DFT results

* α-quartz SiO<sub>2</sub>(0001), geminal silanol density 9.7 nm⁻², loaded with 5.6 nm⁻² HCl, one impact of a neutral 25 eV Ar atom, normal incidence, aimed 0.1 Å from the highest Si atom, on a line passing 1.22 Å from an Cl 0.6 Å above the top and 0.10 Å from an Si 1.1 Å below the top, slab at 0 K, depths below the host's highest atom, negative above it: r2SCAN molecular dynamics (remark: one trajectory, not a mean) distance from the projectile to the nearest atom at 35.9 fs 1.97 Å, distance from the projectile to the nearest atom at 47.9 fs 1.84 Å, distance from the projectile to the nearest atom at 94.4 fs 2.67 Å, distance from the projectile to the nearest atom at 170.9 fs 2.95 Å, distance from the projectile to the nearest atom at 212 fs 2.73 Å, distance from the projectile to the nearest atom at 289.3 fs 3.22 Å
* bare Mo(110), one impact of a neutral 50 eV Ar atom, incident along the normal, on a line that passes 0.87 Å from Mo at the top and 0.84 Å from Mo 2.1 Å below the top, slab at 0 K, depths below the host's highest atom, negative above it: r2SCAN molecular dynamics (remark: one trajectory, not a mean) distance from the projectile to the nearest atom at 24.2 fs 1.49 Å, distance from the projectile to the nearest atom at 30.9 fs 1.75 Å, distance from the projectile to the nearest atom at 55.4 fs 2.44 Å, distance from the projectile to the nearest atom at 66.4 fs 3.02 Å, distance from the projectile to the nearest atom at 77 fs 3.56 Å, distance from the projectile to the nearest atom at 98 fs 4.59 Å
* clean Si<sub>0.5</sub>Ge<sub>0.5</sub>(100) with the p(2×2) buckled-dimer reconstruction, one impact of a neutral 50 eV Ar atom, incident along the normal, aimed at a point 0.1 Å from the highest atom, which is Ge, on a line that passes 0.09 Å from Ge at the top and 1.84 Å from Ge 1.7 Å below the top, slab at 0 K, depths below the host's highest atom, negative above it: r2SCAN molecular dynamics (remark: one trajectory, not a mean) distance from the projectile to the nearest atom at 33.7 fs 3.05 Å, distance from the projectile to the nearest atom at 47.3 fs 4.13 Å
* F/Si(100)-(2×1) (two F per dimer, one on each atom), one impact of a neutral 25 eV Cl atom, perpendicular incidence, path 1.31 Å from one Si lying 2.5 Å below the top and 0.63 Å from a second Si lying 3.9 Å below the top, slab temperature 0 K, depths referenced to the highest host atom, positive downward: r2SCAN molecular dynamics (remark: one trajectory, not a mean) distance from the projectile to the nearest atom at 0.8 fs 3.23 Å, distance from the projectile to the nearest atom at 6.2 fs 2.78 Å, distance from the projectile to the nearest atom at 11.6 fs 2.41 Å, distance from the projectile to the nearest atom at 17 fs 2.18 Å, distance from the projectile to the nearest atom at 22.4 fs 2.15 Å, distance from the projectile to the nearest atom at 27.9 fs 2.34 Å
* NH<sub>2</sub>- and NH-containing a-Si<sub>3</sub>N<sub>4</sub> in a rearranged atomic configuration, one impact of a neutral 5 eV H atom, incident normal to the surface, aimed at a point 0.1 Å from the highest Si atom, on a line 0.60 Å from H 0.7 Å above the top and 0.66 Å from N at the top, slab at 0 K, depths below the host's highest atom, with negative values above it: r2SCAN molecular dynamics (remark: one trajectory, not a mean; a learned potential made the glass) distance from the projectile to the nearest atom at 12 fs 1.14 Å, distance from the projectile to the nearest atom at 15.6 fs 1.15 Å, distance from the projectile to the nearest atom at 67.9 fs 1.27 Å, distance from the projectile to the nearest atom at 123.2 fs 0.98 Å, distance from the projectile to the nearest atom at 165.7 fs 1.05 Å, distance from the projectile to the nearest atom at 230 fs 1.11 Å